First-principles data

| crystal | functional | remark | result |
|---|---|---|---|
| Hf(0001)/Mo2B(101) | r2SCAN+rVV10 | - | work of separation per unit area 4.93 J m-2; closest atomic contact across the interface 2.39 Å; Φ(Hf) − Φ(Mo2B) 0.547 eV |
| a-Ti0.8Mg0.2O1.8–GaN interface | r2SCAN with hybrid band edges | a learned potential made the glass; this method failed a lab check: barrier for electrons | CBO (Ti0.8Mg0.2O1.8 minus GaN) 0.724 eV |